[PBEsol] SrSiN2 [P21/c], (010) surface, 7.3 Å film: surface energy per unit area = 1.62 J m⁻²
[EAM (force field)] NiCu2 [Immm], (001) surface, 11.2 Å film: surface energy per unit area = 2.49 J m⁻²
[r²SCAN] Li4RhH4 [I4/m], (001) surface, 4.0 Å film (remark: doubtful: it includes the strain energy of another functional's geometry): surface energy per unit area = 0.67 J m⁻²
[PBE] monoclinic GaTi2SeS2(1 0 0) [C2], 14.1 Å film (remark: doubtful: it includes the strain energy of another functional's geometry): surface energy per unit area = -0.07 J m⁻²
[rigid-ion Morse (force field)] rhombohedral MgSiO3(11-20) [R3c], 4.9 Å film: surface energy per unit area = 1.68 J m⁻²
[vdW-DF2] PtPdAuIn [Pmm2], (110) surface, 4.8 Å film: surface energy per unit area = 0.75 J m⁻²
[r²SCAN] orthorhombic TaB(0 0 1) [Cmcm], 9.4 Å film (remark: doubtful: it includes the strain energy of another functional's geometry): surface energy per unit area = 3.56 J m⁻²
[PBEsol] rutile IrO2(1 0 0), 6.7 Å film: surface energy per unit area = 2.24 J m⁻²
[MACE-MPA-0 (machine-learned potential)] rhombohedral In2PSb(11-20) [R3m], 4.4 Å film: surface energy per unit area = 0.34 J m⁻²
[MACE-MPA-0 (machine-learned potential)] Ca3NAs [Pnma], (001) surface, 6.7 Å film: surface energy per unit area = 0.75 J m⁻²
[WC] TaVNbWO8 [Imm2], (010) surface, 10.2 Å film (remark: doubtful: it includes the strain energy of another functional's geometry): surface energy per unit area = 1.16 J m⁻²
[PET-OMAD-S (machine-learned potential)] PbSnSTe [R3m], (11-20) surface, 4.3 Å film: surface energy per unit area = 0.23 J m⁻²